| crystal | space group | functional | lowest zone-center optical phonon frequency (negative if imaginary) [cm^-1] |
|---|---|---|---|
| Zn2PbMgSe4 | I-42m, #121 | MACE-MPA-0 (machine-learned potential) | 36.09 |